Simulation summary

According to PBEsol ΔSCF on r2SCAN+rVV10 geometries, an F atom (bonded to C, and to Hf of the surface) of intact adsorbed CHF3 on amorphous HfO2 with 6.7 F per nm² (coverage 0.84 per nm²) (remark: its lab check passed, but had no case like this; one small patch, and a learned potential made the glass; the surface is metastable, as it has a lower form) has a F 1s binding energy (referenced to the vacuum level of the adsorbate-free surface, calibrated to one measured line) of 694.12 eV.